Calculated properties

Y2AgGa (P4/mmm) / AM05 (remark: doubtful: it includes the strain energy of another functional's geometry) / heat of formation: -0.50 eV per atom
rhombohedral CdSnO3 (R-3c) / DD-r2SCANH / calculated band gap: 3.41 eV; vs measured: CdSnO3 (perovskite): band gap = 3.0 eV
tetragonal CaCuPtSi2 (I-4m2), +2.4% biaxial strain in (001), no Poisson relaxation / HSEsol / calculated band gap: 0.00 eV
rhombohedral MgZn2Sn2Se5 (R3m) / DFT (r2SCAN) / mean density of states in a window of roughly ±0.2 eV centred on EF: 0.079 states/eV per atom